DFT results

We ran one-shot HSE06 on r²SCAN+rVV10 orbitals and geometries on a slab model of the tetragonal Hf₀.₅Zr₀.₅O₂ (101) surface (P42/nmc, free-standing, 6 cation layers) (indexed on a 3.6 × 3.6 × 5.2 Å cell, Hf and Zr in alternate planes, with 2 H2O taken up on each face, doped with 2 N for O and 1 O vacancy per 45 Å² cell, dopants in the middle layers) (remark: not checked against measurements; sensitive to the arrangement of H; the k-mesh can miss a band edge) and found that its IE at the face with the higher vacuum level in the undoped film is 6.54 eV, its IE on the side of the slab with the lower vacuum level before doping is 6.86 eV, its EA on the side with the higher vacuum level before dopant incorporation is 2.01 eV, its electron affinity of the surface that had the lower vacuum level before doping is 2.33 eV and its theoretical band-gap energy (counting any surface states) is 4.53 eV.
We ran r²SCAN+rVV10 on the ligand transfer F* + AlCl2(CH3) → Cl* + AlFCl(CH3), which hands Cl to a top Sn atom (originally bonded to 6 F) on (001) surface of SnF₄ (simulation cell with a 1.65 nm² cross-section parallel to the surface) (remark: not checked against measurements) and found that its E_ads of the reactant prior to reaction (more negative = stronger binding) is -1.32 eV, its ΔEr from isolated reactants to desorbed products is -0.54 eV, its energy change from the separated reactants to the products as adsorbed, desorption not included is -1.72 eV and its E_des(product) is 1.18 eV.